First-principles data

RPBE + dilute-defect thermodynamics run on PdSi (Pnma), Si-on-Pd antisite defect (remark: not checked against measurements) finished: apparent activation energy of defect formation at 300 °C in the perfectly stoichiometric compound = 1.25 eV, Arrhenius formation energy at 300 °C in Pd-rich material (0.2 at.% excess Pd) = 2.75 eV, Arrhenius formation energy at 300 °C in Si-rich material (0.2 at.% excess Si) = -0.01 eV